Computed values

LC-ωPBE-D3(BJ)/SMD//B3LYP-D4 predicts that the aqueous cleavage of the Si-O bond of Si(OH)3-OB(OH)3⁻ (a cluster model of borosilicate glass) by HF with H3O⁺ (3 further explicit waters, etchant at 1 mol/L, its parts already together, associative path) (remark: this method missed its lab check) has a relative Gibbs energy of the pre-reactive complex (25 °C, separated reactants as zero) of -31.7 kJ mol⁻¹, a Gibbs free energy of the first transition state (Si-F bond formation) relative to the separated reactants at 25 °C of 19.2 kJ mol⁻¹, a Gibbs free energy of the first intermediate (adduct) relative to the separated reactants at 25 °C of 6.3 kJ mol⁻¹, a G(INT2, adduct) − G(separated reactants) at 25 °C of -3.9 kJ mol⁻¹, a G_rel of the 3rd TS (H transfer, T = 25 °C, zero at separated reactants) of 2.7 kJ mol⁻¹ and a Gibbs free energy change for forming the third intermediate (adduct) from the isolated reactants at 25 °C of -0.1 kJ mol⁻¹.

PBE0-D3(BJ)/SMD//B3LYP-D4 predicts that the silicon nitride wet-etch step in which water, aided by HF, cleaves the Si-N bond of the model cluster Si(NHSiH3)3-NH2 in aqueous solution (1 M etchant, 3 more waters treated explicitly, associative channel) (remark: this method missed its lab check) has a relative Gibbs energy of the pre-reactive complex (25 °C, separated reactants as zero) of -7.3 kJ mol⁻¹, a Gibbs free energy of the first transition state (Si-O bond formation and H transfer) relative to the separated reactants at 25 °C of 43.8 kJ mol⁻¹, a Gibbs free energy of the intermediate (adduct) relative to the separated reactants at 25 °C of 12.1 kJ mol⁻¹ and a Gibbs free energy of the product complex relative to the separated reactants at 25 °C of -64.0 kJ mol⁻¹.

PBE0-D3(BJ)/SMD//B3LYP-D4 gives the wet-etch step in which aqueous OH⁻ breaks the Ge-O bond of the SiGe oxide model Ge(OH)2F-OSiH3 (1 M etchant, 3 more waters treated explicitly, associative channel) (remark: this method missed its lab check) a relative Gibbs energy of the pre-reactive complex (25 °C, separated reactants as zero) of -24.7 kJ mol⁻¹, a ΔG_TS1 vs. isolated reactants (Ge–O bond making plus 2 H transfers, T = 25 °C) of 4.6 kJ mol⁻¹, a Gibbs free energy of the intermediate (adduct) relative to the separated reactants at 25 °C of -55.9 kJ mol⁻¹, a ΔG of TS2 vs. separated reactants (Ge–O cleavage, 25 °C) of -12.0 kJ mol⁻¹ and a Gibbs free energy of the product complex relative to the separated reactants at 25 °C of -43.1 kJ mol⁻¹.

ωB97M-V/SMD//B3LYP-D4 gives the Zn-O bond-breaking reaction between HF and Zn(OH)(H2O)2-OZn(OH)(H2O)2 in water (model cluster for oxides of In, Ga, Zn or Sn, including IGZO and ITO) (microsolvated by 3 extra waters, 1 mol/L etchant, metal binds the entering ligand first) (remark: this method missed its lab check; includes the metal's uptake of water; the metal may hold too few waters; forms with a further bridge, which can be much lower, were left out) a relative Gibbs energy of the pre-reactive complex (25 °C, separated reactants as zero) of -30.3 kJ mol⁻¹, a Gibbs free energy of the first transition state (Zn-F bond formation) relative to the separated reactants at 25 °C of -18.8 kJ mol⁻¹, a free energy at 25 °C of the intermediate with the bond unbroken and a new non-aqua ligand on the metal centre, relative to the isolated reactants of -33.0 kJ mol⁻¹, a ΔG of TS2 vs. separated reactants (Zn–O cleavage, 25 °C) of -2.0 kJ mol⁻¹ and a Gibbs free energy of the product complex relative to the separated reactants at 25 °C of -22.1 kJ mol⁻¹.

r2SCAN-D4/SMD//B3LYP-D4 gives the aqueous cleavage of the Si-N bond of Si(NH2)(OH)2-NH2 (a cluster model of silicon nitride) by HF2⁻ (3 further explicit waters, etchant at 1 mol/L, associative path) (remark: this method missed its lab check) a relative Gibbs energy of the pre-reactive complex (25 °C, separated reactants as zero) of -11.0 kJ mol⁻¹, a Gibbs free energy of the first transition state (Si-F bond formation) relative to the separated reactants at 25 °C of 29.2 kJ mol⁻¹, a Gibbs free energy of the first intermediate (adduct) relative to the separated reactants at 25 °C of -36.8 kJ mol⁻¹, a G(INT2, adduct) − G(separated reactants) at 25 °C of -43.2 kJ mol⁻¹, a ΔG of TS2 vs. separated reactants (Si–N cleavage, 25 °C) of -26.9 kJ mol⁻¹ and a Gibbs free energy of the product complex relative to the separated reactants at 25 °C of -69.7 kJ mol⁻¹.

ωB97M-V/SMD//B3LYP-D4 predicts that the aqueous cleavage of the Si-H bond of Si(GeH3)2F-H (a cluster model of SiGe) by HF (3 further explicit waters, etchant at 1 mol/L, associative path) (remark: this method missed its lab check) has a relative Gibbs energy of the pre-reactive complex (25 °C, separated reactants as zero) of 25.4 kJ mol⁻¹, a Gibbs free energy of the first transition state (Si-F bond formation and H transfer) relative to the separated reactants at 25 °C of 27.9 kJ mol⁻¹, a Gibbs free energy of the intermediate (adduct) relative to the separated reactants at 25 °C of 25.0 kJ mol⁻¹, a G_rel of the second TS (Si–H bond rupture with H transfer, 25 °C, zero at the isolated reactants) of 64.5 kJ mol⁻¹ and a Gibbs free energy of the product complex relative to the separated reactants at 25 °C of -61.2 kJ mol⁻¹.

DLPNO-CCSD(T)/CBS//B3LYP-D4 plus ωB97M-V/SMD solvation gives Si–C bond hydrolysis of the low-k SiCOH model cluster SiF3-CH3 in liquid water (extra explicit H2O: 4, medium: pure water, mechanism: associative) (remark: this method missed its lab check) a relative Gibbs energy of the pre-reactive complex (25 °C, separated reactants as zero) of 30.2 kJ mol⁻¹, a Gibbs free energy of the first transition state (Si-O bond formation) relative to the separated reactants at 25 °C of 48.2 kJ mol⁻¹, a Gibbs free energy of the first intermediate (adduct) relative to the separated reactants at 25 °C of 38.3 kJ mol⁻¹, a G_rel of the 2nd TS (H transfer, 25 °C, reference: reactants at infinite separation) of 45.5 kJ mol⁻¹, a G(INT2, adduct) − G(separated reactants) at 25 °C of 48.0 kJ mol⁻¹ and a Gibbs energy of the third transition state relative to the separated reactants (Si-C breaks and H transfer, 25 °C) of 165.2 kJ/mol.

PBE0-D3(BJ)/SMD//B3LYP-D4 gives the B(OH)F-OSi(OH)3 + H3O⁺ acid hydrolysis reaction in water (B-O cleavage, borosilicate glass cluster model) (1 M etchant, 3 more waters treated explicitly, associative channel) (remark: this method missed its lab check; probably too high, as the hydronium must stay beside the bond) a relative Gibbs energy of the pre-reactive complex (25 °C, separated reactants as zero) of 22.6 kJ mol⁻¹, a Gibbs free energy of the first transition state (B-O bond formation) relative to the separated reactants at 25 °C of 44.1 kJ mol⁻¹, a Gibbs free energy of the first intermediate (adduct) relative to the separated reactants at 25 °C of 26.4 kJ mol⁻¹, a Gibbs free energy of TS2 (2 H transfers) relative to the separated reactants at 25 °C of 47.1 kJ mol⁻¹, a G(INT2, adduct) − G(separated reactants) at 25 °C of 43.4 kJ mol⁻¹ and a ΔG(TS3, B–O cleavage) vs. separated reactants at 25 °C of 56.2 kJ mol⁻¹.